compound & symmetry & case & theory & result \\
\hline
Au$_3$CuSn$_2$Sb$_2$ & #3 & 2/2 superlattice & DFT (r2SCAN) & mean Sn–neighbor distance (6 nearest neighbors) 2.854 Å; mean Sb–neighbor distance (6 nearest neighbors) 2.867 Å \\
ordered Sn$_{0.5}$Ge$_{0.25}$Si$_{0.25}$O$_2$ & #6 & - & DFT (PBEsol) & mean Sn–neighbor distance (6 nearest neighbors) 2.037 Å \\
ordered CsSn$_{0.5}$Ge$_{0.5}$I$_2$Br & #47 & 2/2 superlattice & DFT (PBEsol) & mean Sn–neighbor distance (6 nearest neighbors) 3.043 Å \\